crystal, case, theory, remark, result
clean Ru(0001), "(2,4-dimethylpentadienyl)(ethylcyclopentadienyl)ruthenium adsorbed on a full inhibitor layer of butanethiol (bound by BuSH → C4H9S* + ½ H2; 5.7 per nm²), less one molecule per cell,, in-plane cell area 1.57 nm², pressure of the gas 10 Pa", transition-state theory on r2SCAN+rVV10, not checked against measurements; with estimated vibrations, "log10(θ) at adsorption-desorption equilibrium for the intact molecule, 250 °C, reactions ignored -9.8"
a-Si3N4 slab terminated by NH2 (4.3 nm⁻²) and NH (4.3 nm⁻²), "bis(ethylcyclopentadienyl)ruthenium adsorbed on a full inhibitor layer of HCOOH (bound by HCOOH + NH2* → CHO2* + NH3; 4.3 per nm²), in-plane cell area 1.16 nm², pressure of the gas 10 Pa", transition-state theory on r2SCAN+rVV10, not checked against measurements; one patch of a glass that a learned potential made; the slab has a lower form; with estimated vibrations, "log10(θ) at adsorption-desorption equilibrium for the intact molecule, 250 °C, reactions ignored -4.6"
a-Al2O3 (7.2 OH/nm²), "tricarbonyl(trimethylenemethane)ruthenium adsorbed on a full inhibitor layer of acetylacetone (enol) (bound by Hacac + OH* → C5H7O2* + H2O; 3.6 per nm²), less one molecule per cell,, in-plane cell area 1.11 nm², pressure of the gas 10 Pa", transition-state theory on HSE06-D3(BJ)//r2SCAN+rVV10, not checked against measurements; one patch of a glass that a learned potential made; the slab has a lower form; with estimated vibrations, "log10(θ) at adsorption-desorption equilibrium for the intact molecule, 250 °C, reactions ignored -9.9"
a-SiO2 (4.1 OH/nm²), "butanoic acid adsorbed, in-plane cell area 1.45 nm², pressure of the gas 10 Pa", transition-state theory on optB88-vdW//r2SCAN+rVV10, not checked against measurements; one patch of a glass that a learned potential made; the slab has a lower form, "log10(θ) at adsorption-desorption equilibrium for the intact molecule, 250 °C, reactions ignored -0.9"
clean W(110), "tetrakis(dimethylamido)hafnium adsorbed, in-plane cell area 1.13 nm², pressure of the gas 10 Pa", transition-state theory on r2SCAN+rVV10, -, "log10(θ) at adsorption-desorption equilibrium for the intact molecule, 250 °C, reactions ignored 0.0"
amorphous HfO2 with 6.7 OH per nm², "butylphosphonic acid adsorbed, 1.19 nm² cell, gas at 10 Pa", transition-state theory on HSE06-D3(BJ)//r2SCAN+rVV10, not checked against measurements; one patch of a glass that a learned potential made, "log10(θ) at adsorption-desorption equilibrium for the intact molecule, 250 °C, reactions ignored 0.0"
clean (100)-oriented TiN surface, "MoO2Cl2 adsorbed on a full inhibitor layer of butylphosphonic acid (bound by BuPO3H2 → PC4H10O3* + ½ H2; 5.6 per nm²), in-plane cell area 1.78 nm², pressure of the gas 10 Pa", transition-state theory on optB88-vdW//r2SCAN+rVV10, not checked against measurements; with estimated vibrations, "log10(θ) at adsorption-desorption equilibrium for the intact molecule, 400 °C, reactions ignored -9.1"
clean Mo(110), "MoO2Cl2 adsorbed on a full inhibitor layer of methanesulfonic acid (bound by MeSO3H → CH3SO3* + ½ H2; 5.9 per nm²), less one molecule per cell,, in-plane cell area 1.54 nm², pressure of the gas 10 Pa", transition-state theory on rev-vdW-DF2//r2SCAN+rVV10, not checked against measurements; the reference layer relaxed to a lower form; with estimated vibrations, "log10(θ) at adsorption-desorption equilibrium for the intact molecule, 400 °C, reactions ignored -6.3"